| crystal | case | theory | remark | bond dissociation energy at 0 K [eV] |
|---|---|---|---|---|
| gas-phase dissociation GaH(NMe3) → Ga(NMe3) + H | - | B2GP-PLYP-D3(BJ)//ωB97X-D3(BJ) | not checked against measurements | 2.81 |
| gas-phase dissociation SiMe3(NHMe) → SiMe3 + NHMe | - | PBE0-D3(BJ)//ωB97X-D3(BJ) | not checked against measurements | 4.12 |
| the gas-phase dissociation TeH(tBu) → Te(tBu) + H | - | B2GP-PLYP-D3(BJ)//ωB97X-D3(BJ) | not checked against measurements | 2.64 |
| the gas-phase dissociation SnMe(SiH3) → Sn(SiH3) + CH3 | - | r²SCAN-D4//ωB97X-D3(BJ) | not checked against measurements | 2.07 |
| reaction TaBr5(g) → TaBr4(g) + Br(g) | - | CCSD(T)//ωB97X-D3(BJ) | not checked against measurements | 2.78 |
| gas-phase reaction Sn(allyl) → Sn + allyl | - | CCSD(T)//ωB97X-D3(BJ) | not checked against measurements; an atom's spin-orbit lowering may be too small | 2.04 |
| the gas-phase dissociation CuCp(CNMe) → CuCp + CNMe | CNMe: methyl isocyanide | r²SCAN-D4//ωB97X-D3(BJ) | not checked against measurements | 2.71 |
| reaction TiFCl3(g) → TiCl3(g) + F(g) | - | B2GP-PLYP-D3(BJ)//ωB97X-D3(BJ) | not checked against measurements | 5.54 |
| gas-phase dissociation In(NMe3) → In + NMe3 | - | ωB97M-V//ωB97X-D3(BJ) | not checked against measurements | 0.33 |
| reaction PbOCl2(g) → PbCl2(g) + O(g) | - | ωB97M-V//ωB97X-D3(BJ) | not checked against measurements | 0.82 |
| gas-phase dissociation GaMeBr2 → GaMeBr + Br | - | CCSD(T)//ωB97X-D3(BJ) | not checked against measurements | 3.79 |
| gas-phase dissociation As(NMe2)3 → As(NMe2)2 + NMe2 | - | PBE0-D3(BJ)//ωB97X-D3(BJ) | not checked against measurements | 2.31 |
| the gas-phase dissociation RhOCl2 → RhCl2 + O | - | r²SCAN-D4//ωB97X-D3(BJ) | not checked against measurements | 4.05 |
| reaction HfHF2(g) → HfF2(g) + H(g) | - | B2GP-PLYP-D3(BJ)//ωB97X-D3(BJ) | not checked against measurements; the spin-orbit correction may lower a closed shell slightly too much | 2.89 |
| the gas-phase dissociation SbH2(iPr) → SbH2 + iPr | - | ωB97M-V//ωB97X-D3(BJ) | not checked against measurements | 2.10 |
| removal of CF3 from gaseous Te(CF3)Cl to leave TeCl | - | B2GP-PLYP-D3(BJ)//ωB97X-D3(BJ) | not checked against measurements | 1.99 |